When Ba$_2$CuBi [Fm$\bar{3}$m] (temperature: 300, bands: hse06, carriers: electrons, doping: 19) is calculated with AMSET without the carriers' screening of phonons (r²SCAN's bands fitted to HSE06's, with spin-orbit coupling), the mobility of electrons at 300 K by AMSET is 459 cm²/(V s), the mobility of electrons at 300 K by AMSET along the second-best axis is 459 cm²/(V s), the share of polar phonons in the pure crystal's scattering of electrons at 300 K is 95 %, the rate at which polar phonons scatter electrons in the pure crystal at 300 K is 21.2 per ps, the mobility with 10¹⁹ electrons per cm³ at 300 K by AMSET is 373 cm²/(V s) and the conductivity with 10¹⁹ electrons per cm³ at 300 K by AMSET is 598 S/cm.
When Ta3Pd2Se [P4/nmm] is calculated with r2SCAN meta-GGA, the energy of formation is -0.42 eV per atom.